Calculated properties

Within r2SCAN+U, the (311) surface plane of O4TiV2 (Fd-3m) is found to have a surface formation energy of 1.62 J/m².